{"compound": "reaction Mo(N(CH3)2)4* + H* → Mo(N(CH3)2)3* + HN(CH3)2* on Si-terminated tetragonal MoSi2(112)", "method": "optB88-vdW//rev-vdW-DF2", "remark": "the same calculation in rev-vdW-DF2 missed its lab check; the path may rise further; only an estimate, as no saddle converged", "activation barrier from the separately adsorbed reactants [eV]": 0.80}
{"compound": "displacement of 4 H₂O from aqueous [Ba(H₂O)₉]²⁺ by C₆H₅O₇³⁻ to form [Ba(C₆H₅O₇)(H₂O)₅]⁻", "system": "ligand, in any protonation state: citrate", "method": "LC-ωPBE-D3(BJ)/SMD//B3LYP-D4 with no outer waters", "remark": "the same calculation in ωB97M-V/SMD missed its lab check; the method's mean absolute error on like measurements is 8.8 log units", "log10 of the binding constant at 25 °C": 12.0}
{"compound": "Co(CH₂CHCH₂)* → Co(CH₂CHCH)* + H* on CoSi₂(111)", "method": "non-spin-polarized r2SCAN+rVV10//rev-vdW-DF2", "remark": "the same calculation in rev-vdW-DF2 missed its lab check; these minima needn't be the lowest", "forward barrier from the local minimum just before the transition state [eV]": 1.181, "reverse barrier from the local minimum just after the transition state [eV]": 0.645}
{"compound": "CuAl₂", "space_group": "I4/mcm", "system": "isolated 0.57 nm thick (110) slab, 5-atomic-layer slab with two Al-terminated surfaces, each cleaved 1.35 Å above the underlying Al layer, top side carrying an ordered F adlayer of 4.9 × 10¹⁴ atoms/cm²", "method": "r2SCAN meta-GGA", "height of F above the film's highest atom [Å]": 1.10, "shortest distance from adsorbed F to Al [Å]": 1.85}
{"compound": "In-Ga-O in the amorphous phase (In:Ga at. ratio 3:1)", "system": "O atom (bonded to 3 In; 3.35 Å from the defect) at an O vacancy holding one H (charge -1; as H on metal; the missing O was bonded to 3 In and 1 Ga; nearest metals Ga at 1.6 Å, In at 2.3 Å, In at 2.6 Å, In at 3.0 Å and In at 3.6 Å)", "method": "r2SCAN meta-GGA", "remark": "not checked against measurements; a learned potential made the glass; it may ionize in a larger cell; metals trap two of the electrons, and in HSE06 such forms are almost never as stable as charge +1; without the cell's charged background, about 0.2 eV higher per unit of positive charge; with the core hole its sign may differ", "initial-state O 1s binding-energy shift (relative to its element's mean in the defect-free film) [eV]": -0.21, "initial-state O 1s binding-energy shift (relative to the same atom without the defect) [eV]": -0.09}
{"compound": "one added water molecule (whole or as two hydroxyls) in amorphous In-Ga-Zn oxide (In:Ga:Zn = 1:3:2)", "system": "Fermi level at the conduction band minimum, against water vapour", "method": "r2SCAN meta-GGA", "remark": "a learned potential made the glass; not checked against measurements, and a related check on crystals missed; without dispersion", "standard deviation over sites beside voids of the formation energy (charge 0, as two hydroxyls) [eV]": 0.28, "standard deviation over sites beside voids of the formation energy (charge 0, as a whole molecule) [eV]": 0.20}
{"compound": "a-Si₃N₄ slab terminated by NH₂ (4.3 nm⁻²) and NH (4.3 nm⁻²)", "system": "reaction [C6H5S]* + Ru(tmm)(CO)3 → [C6H5S]Ru(tmm)(CO)2* + CO (Ru(tmm)(CO)3 = tricarbonyl(trimethylenemethane)ruthenium) at a full inhibitor layer of benzenethiol (bound by PhSH + NH2* → C6H5S* + NH3; 3.4 per nm²), less one molecule per cell,, surface cell area 1.16 nm²", "method": "HSE06-D3(BJ)//r2SCAN+rVV10", "remark": "not checked against measurements; its edge-sharing tetrahedra may be unusually reactive; one patch of a glass that a learned potential made; the slab has a lower form", "reaction energy (from the separated reactants to the adsorbed products) [eV]": 1.55, "reaction energy (from the separated reactants to the separated products) [eV]": 1.56}
{"compound": "cation-codoped polar orthorhombic HfO₂ containing Al (6.25% of cation sites) and V (6.25% of cation sites)", "system": "zero external stress, random alloy modelled by one Hf₂₈Al₂V₂O₆₄ SQS", "method": "DFT-LDA", "mean static permittivity (at fixed strain)": 25.3, "static permittivity along the long axis a (at fixed strain)": 22.0, "static permittivity along b (at fixed strain)": 27.9, "static permittivity along the polar axis c (at fixed strain)": 26.1}
{"compound": "SiO₂ on 4H-SiC(0001) and (000-1) (model 4)", "system": "Si atom (bonded to 3 O at 1.61 to 1.67 Å and 1 C at 1.85 Å; 0.9 Å into the amorphous SiO2 from the interface at the C face (000-1) of 4H-SiC) in a stack", "method": "HSE06 ΔSCF", "remark": "atoms' shifts narrowly missed their lab check; one small model of the interface; the frozen core made Si's shifts 12% too large in test molecules; includes this model's interface dipole", "core-level Si 2p binding-energy shift (relative to the mean line inside the 4H-SiC) [eV]": 1.82}
{"compound": "amorphous HfO₂ surface with an OH density of 6.7 nm⁻²", "system": "HfCl4 adsorbed on a full inhibitor layer of pyrrole (bound by pyrrole + OH* → C4H4N* + H2O; 3.3 per nm²), surface cell area 1.19 nm²", "method": "ωB97M-V//r2SCAN+rVV10", "remark": "not checked against measurements; one patch of a glass that a learned potential made", "molecular adsorption energy (negative if bound) [eV]": -1.03}
{"compound": "GaP", "system": "Hᵢ, charge state -1, C_3v symmetry", "method": "PBEsol at r2SCAN's lattice", "bond length H-Ga (at the defect, 64-site cell, one k-point) [Å]": 1.740}
{"compound": "amorphous In-Ga oxide (In:Ga = 1:2)", "system": "H atom (neighbours Ga at 1.68 Å (which has 4 O), Ga at 1.70 Å (4 O); nearest O at 2.47 and 2.52 Å) at an O vacancy holding one H (charge 0; as H on metal; the missing O was bonded to 1 In and 2 Ga; nearest metals Ga at 1.6 Å, Ga at 1.7 Å, In at 2.9 Å, Ga at 3.1 Å and Ga at 3.2 Å)", "method": "LAK on r2SCAN geometries", "remark": "not checked against measurements; a learned potential made the glass; this form is never the stable one in HSE06", "isotropic ¹H hyperfine coupling [MHz]": 7.3, "principal ¹H hyperfine value (smallest in size) [MHz]": 6.5, "principal ¹H hyperfine value (middle in size) [MHz]": 6.7, "principal ¹H hyperfine value (largest in size) [MHz]": 8.7}
{"compound": "gas-phase dissociation StBu → tBu + S", "system": "parent molecule: tert-butanethiyl radical", "method": "PBE0-D3(BJ)//ωB97X-D3(BJ)", "remark": "not checked against measurements", "bond dissociation energy at 0 K [eV]": 2.89}
{"compound": "Si2N2O", "space_group": "Cmc21", "system": "vacancy of O, net spin 1 μB at charge +1 and 0 μB at charge 0", "method": "DD-r2SCAN", "remark": "one charge is never the lowest (negative U); such values missed their lab check", "emission width at 0 K (electron capture at charge +1) [eV]": 0.71}
{"compound": "3C-SiC", "system": "Gaᵢ, in the most stable geometry along its diffusion pathway", "method": "GGA-PBEsol", "remark": "a rival form or path lies close; not checked against measurements", "lowest principal value of the elastic dipole (positive if it expands the crystal) (charge +3, Fermi level at the valence band top) [eV]": 17.3, "middle principal value of the elastic dipole (positive if it expands the crystal) (charge +3, Fermi level at the valence band top) [eV]": 17.7, "highest principal value of the elastic dipole (positive if it expands the crystal) (charge +3, Fermi level at the valence band top) [eV]": 18.7}
{"compound": "hydrogenated a-SiC containing 42 atom % H (Si₄₀C₄₄H₆₀ supercell)", "system": "one H2 molecule, bottleneck of the migration path in one cell (ring of 11 Si, 11 C), centred 1.59 Å from the nearest unperturbed host atom, with a shortest contact of 1.66 Å between H and H", "method": "r2SCAN on r2SCAN+rVV10 geometries", "remark": "not checked against measurements; the glass is a bond-switching model", "barrier to permeation (highest point of the easiest path through the glass, relative to the free gas) [eV]": 0.85, "barrier to diffusion (highest point of the easiest path through the glass, relative to the lowest site) [eV]": 0.85}
{"compound": "Ta₂N", "space_group": "P3̄m1", "system": "Cl randomly substituted for N, N-site fraction 9%, overall site fraction 3.0/100", "method": "r2SCAN on PBEsol geometries", "remark": "many defects may have changed form on relaxing", "density of states at the Fermi level [states/(eV atom)]": 0.42}
{"compound": "a-InGaZnO (In:Ga:Zn = 1:1:4)", "system": "Zn atom (bonded to 4 O and 1 H; to 4 O without the defect; 1.79 Å from the defect) at an O vacancy holding one H (charge -1; as H on metal; the missing O was bonded to 1 In and 3 Zn; nearest metals Ga at 1.5 Å, In at 1.8 Å, Zn at 2.5 Å, Zn at 2.6 Å and Zn at 3.3 Å)", "method": "HSE06 on r2SCAN geometries", "remark": "such values missed their lab check; a learned potential made the glass; metals trap two of the electrons, and in HSE06 such forms are almost never as stable as charge +1", "quadrupole coupling C_Q of ⁶⁷Zn [MHz]": 13.7}
{"compound": "wurtzite-type GaN with magnesium substituted on 4.17% and zirconium on 4.17% of the cation sites", "system": "zero external stress, random alloy modelled by one Ga₄₄Mg₂Zr₂N₄₈ SQS", "method": "HSE06 on r2SCAN+rVV10 geometries", "remark": "this method missed its lab check", "theoretical band gap (counting any defect levels) [eV]": 3.3}
{"compound": "InP", "system": "V_P-V_In, charge -1, spin 1/2, about C3v symmetry, nucleus: P with 4 In at 2.56 Å, 6.33 Å from the atom with the most spin, mean of 3 alike", "method": "DD-PBE0 on HSE06 geometries", "remark": "this charge is never the stable one; the isotropic part lacks core polarization", "isotropic ³¹P hyperfine coupling a [MHz]": 17.4, "axial ³¹P hyperfine coupling b (A∥ = a + 2b) [MHz]": 2.45}
{"compound": "the reaction OH* → H* + O* on Mo/N-terminated β-Mo2N(001)", "method": "harmonic transition-state theory on optB88-vdW//rev-vdW-DF2", "remark": "the same calculation in rev-vdW-DF2 missed its lab check on barriers", "log10 of the forward rate constant in s⁻¹ (200 °C)": 6.2, "log10 of the forward rate constant in s⁻¹ (300 °C)": 7.5, "log10 of the forward rate constant in s⁻¹ (400 °C)": 8.3, "log10 of the backward rate constant in s⁻¹ (300 °C, per site at unit coverages)": 3.1}
{"compound": "gas-phase dissociative electron attachment e⁻ + Mg(OMe)2 → Mg(OMe)⁻ + OCH3", "method": "ωB97M-V//ωB97X-D3(BJ)", "remark": "not checked against measurements", "thermochemical threshold energy at 0 K [eV]": 2.80}
{"compound": "dissociation of adsorbed Al(CH₃)I into adsorbed Al(CH₃) and I on Mo(110)", "method": "optB88-vdW//rev-vdW-DF2", "remark": "the same calculation in rev-vdW-DF2 missed its lab check; an adsorbate has partly split; a pose with a barely broken bond is lower; an earlier saddle may be higher; the top lies below the separated reactants or products", "activation barrier from the adsorbed reactant [eV]": -0.04}
{"compound": "*BH₂OCH(CH₂N(CH₃)₂)(CH₃) → *BHOCH(CH₂N(CH₃)₂)(CH₃) + *H over Ni(111)", "method": "rev-vdW-DF2", "B-H distance in the transition state (breaking bond) [Å]": 1.62, "magnitude of the transition state's imaginary frequency (rigid slab) [cm-1]": 362, "net Bader charge on the adsorbate in the transition state [e]": -0.13, "zero-point correction to the forward barrier [eV]": -0.06}